Computed values

MACE-MPA-0 (machine-learned potential) run on tetragonal CN4Zr5 (I4/m) finished: heat of formation = -1.62 eV/atom
DFT-r2SCAN run on cubic AgCl6Rb2Sb, biaxially strained by -1.2% in the (111) plane finished: theoretical Eg (direct) = 2.637 eV
DFT-PBEsol run on monoclinic CdMg3O6Zn2 (Cm) finished: shortest Mg nearest-neighbour distance = 1.936 Å, largest Mg–ligand distance in the first coordination shell = 2.003 Å
DFT-PBEsol run on HfZrTi2Se8 (Pmm2), +2% biaxial strain in the (001) plane finished: strain energy Es = 10.68 meV atom⁻¹, average in-plane stress (tensile positive) = 3.565 GPa
PET-MAD-S 1.6 (machine-learned potential) run on triclinic GeHfO8Zr2 (P1), -0.75% strain applied along the [100] axis finished: cell volume per atom = 11.2 Å³/atom
DFT-r2SCAN run on orthorhombic CdNb (Pmma) finished: largest Cd–ligand distance in the first coordination shell = 3.161 Å
PBE0@PBE run on orthorhombic ordered Cd0.5Zn0.5Te (Pmm2), biaxially strained by +1.5% in the (001) plane finished: theoretical bandgap energy = 2.12 eV
PET-OMat-S (machine-learned potential) run on orthorhombic Si4TaTi (F222) finished: heat of formation = -0.52 eV/atom